According to DFT-r2SCAN, La2In [P63/mmc] has a heat of formation of -0.49 eV atom⁻¹. According to DFT (LDA), GaB2N2Sb [P3m1, trigonal] has a heat of formation of -0.01 eV atom⁻¹.